Computed values

Formula	Symmetry	System	Functional	Electron affinity [eV]	measured
SnGeSeTe	R3m	(11-20) surface, 6.3 Å film	DFT-r2SCAN	4.19	-
R-Nb$_2$O$_5$(010) surface	-	3.8 Å thin film	DFT-PBEsol	4.06	Nb2O5 (phase not stated): electron affinity 4.33 eV
CaYAgS$_3$ (calcium yttrium silver sulfide)	P2$_1$/m	(010) face, 7.8 Å thin film	HSEsol	3.12	-
intermetallic NaSrBi(10$\bar{1}$0) surface	P$\bar{6}$2m	14.4 Å thin film	sX-LDA	2.80	-